Computed values

* second transition state in the aqueous oxidation of the Si-Si bond of SiH2(OH)-SiH2OH (a cluster model of silicon) by H2O2, 3 further explicit waters, etchant at 1 mol/L, multistep oxidation; at this point: 2 H transfers: B3LYP-D4/C-PCM r(Si–Si_leaving) 2.364 Å, modulus of the imaginary frequency ωi 613 cm-1
* clean Ru(0001), reaction MeSH → CH3S* + H* (by C-H scission; MeSH = methanethiol), at a gas pressure of 10 Pa, in a 1.01 nm² simulation cell: transition-state theory on r²SCAN+rVV10 (remark: this method missed its lab check on sticking probabilities; with estimated vibrations) lg(A/s⁻¹) for the forward reaction of the adsorbed reactant, T = 250 °C 12.5, log k (base 10, k in s⁻¹) for the surface reaction from the adsorbed state at 250 °C 7.7
* saturated AlN(10-10) with one Al–NH2 bond per topmost Al and one N–H bond per topmost N, band of the rock of NH2 bonded to Al (mixed with the rock of CH3 bonded to Si; one mode per cell) at the reacting site after the step N-H* + SiMe3(NMe2) → N-SiMe3* + HNMe2, simulation cell of 0.9 nm²: r²SCAN+rVV10 (remark: the product may have lower forms) contrib. of named motion to band 38 %
* AgCl(CO)⁺ → AgCl⁺ + CO (gas phase): ωB97M-V//ωB97X-D3(BJ) (remark: not checked against measurements) ΔE of dissociation at 0 K 1.05 eV
* silicon (Fd-3m), shear displacement of 1/2[1-10] across the (111) slip plane, shuffle-set slip, 10×10²⁰ valence-band holes per cubic centimeter: HSE06 on r²SCAN geometries (remark: not checked against measurements; the cell has little or no gap) unstable SFE with both in-plane and out-of-plane relaxation 1743 mJ/m²
* Ga2 Mg1 (Pbam), relaxed using the r2SCAN functional, c the shortest axis and b the longest: LAK + Boltzmann transport with a constant mean free path (remark: not checked against measurements) transverse Lorentz-force magnetoresistance Δρ/ρ (mean over three axes, B × MFP = 100 T nm) 3.4 %, transverse Lorentz-force magnetoresistance Δρ/ρ (mean over three axes, B × MFP = 1000 T nm) 68 %, longitudinal orbital magnetoresistance Δρ/ρ at Bℓ = 100 T nm, averaged over three axes 1.4 %, longitudinal orbital magnetoresistance Δρ/ρ at Bℓ = 1000 T nm, averaged over three axes 19 %
* amorphous In-Zn-O with In:Zn = 1:1, O atom (bonded to 2 In and 2 Zn; 2.90 Å from the defect) (the higher in coupling of 2 such) at an O vacancy holding two H (charge 0; as two H on metals; the missing O was bonded to 4 In; nearest metals In at 2.1 Å, In at 2.1 Å, In at 2.3 Å, In at 2.5 Å and In at 3.5 Å): LAK on r²SCAN geometries (remark: such values missed their lab check; a learned potential made the glass; includes a lasting rearrangement of the glass; the sign means little, as η is near 1) oxygen-17 quadrupolar coupling C_Q 3.32 MHz
* gas-phase dissociative ionization e⁻ + Se(NH2)(OiPr) → Se(NH2) + OiPr⁺ (rearranged) + 2 e⁻: r²SCAN-D4//ωB97X-D3(BJ) (remark: not checked against measurements) thermochemical threshold at 0 K 7.80 eV
* α-cristobalite SiO2(101) slab with single (Q3) silanols at a coverage of 4.9 nm⁻², C atom (in C16H41N4Nb; bonded to 2 H, N and C; C-N 1.46 Å, C-C 1.53 Å; one of 5 alike) of reacted Nb(NtBu)(NEt2)3 (turned into C16H41N4Nb (with H2 from the slab, on O)), adsorbed at an areal density of 0.61/nm²: HSE06 ΔSCF on r²SCAN+rVV10 geometries (remark: not checked against measurements; other products may be lower) core-level C 1s binding-energy shift (relative to C bonded to 2 H, N and C in gaseous Nb(NtBu)(NEt2)3) 0.78 eV
* β-phase Si3N4(0001) with surface group densities of 6.0 nm⁻² (NH2) and 6.0 nm⁻² (NH), reaction N-H* + N-SiH3* → (N)2SiH2* + H2 (later ligand exchange; following N-H* + SiH3(NiPr2) → N-SiH3* + HNiPr2; the grafted Si is bonded to one NH of the surface), surface supercell of 1.50 nm²: ωB97M-V//r²SCAN+rVV10 with a CCSD(T) cluster correction (remark: r2SCAN+rVV10 missed its lab check on barriers) activation energy Ea 2.33 eV, ΔE‡_rev (adsorbed products) 2.41 eV
* gas-phase dissociative ionization e⁻ + Sb(SiMe3) → Sb⁺ + SiMe3 + 2 e⁻: CCSD(T)//ωB97X-D3(BJ) (remark: not checked against measurements; an atom's spin-orbit lowering may be too small) thermochemical threshold at 0 K 10.91 eV
* atomic hydrogen adsorbed on iridium (211) with nitrogen preadsorbed at 3.7 atoms/nm², A = 1.09 nm²: rev-vdW-DF2 (remark: this method missed its lab check on clean surfaces) H2(g)-referenced formation energy -0.42 eV, coverage-induced change in adsorption energy from the clean surface (positive if weaker) 0.35 eV
* Mg1 P1 Pt5 (P4/mmm): r2SCAN lattice constant a 3.909 Å, c 6.962 Å
* H-Ge(100) surface (2×1, 1 H on each dimer atom), etch step (*Ge)GeF3 + HF(g) + HF(g) → *GeH + GeF4(g) + HF(g) (HF breaking the last Ge-Ge back bond, with a second HF as the proton's relay; once the site has reacted with 2 HF), in-plane cell area of 1.28 nm²: r²SCAN+rVV10 (remark: other bonds change too; the saddle covers only part of the step) Ge-F distance at the transition state (a bond that the reaction forms) 2.33 Å, F-H distance at the transition state (a bond that the reaction forms) 1.28 Å, Ge-H distance at the transition state (a bond that the reaction forms) 1.77 Å, F-H distance at the transition state (a bond that the reaction breaks, shorter of two) 1.04 Å, F-H distance at the transition state (a bond that the reaction breaks, longer of two) 1.49 Å, TS bond distance of the Ge–Ge bond cleaved in the reaction 2.46 Å
* oxygen vacancy (V_O) close to the interface between amorphous Al2O3 and amorphous InGaZn4O7, z = 4.1 Å into a-Al2O3 (z = 0 at interface 1), bonding neighbors: 3 Al: HISS (remark: one site in one model; shallow levels aren't counted; the defect moves or rebonds away from this site; a lower structure may be missing) stable charge state across the a-InGaZn4O7 band gap 2 e
* IGZO (P2/m), magnesium-zinc pair (Mg_Zn–Zn_Ga), Ga and Zn ordered in rows, charge -1, atom: Mg with 5 O at 1.94 to 2.12 Å, part of the defect: PBEsol ΔSCF on r²SCAN geometries (remark: such values missed their lab check, which had only other elements; the frozen core may make Mg's shifts 10 to 20% too large) Mg 2p XPS chemical shift vs. Mg on the Zn site (q = 0) -0.53 eV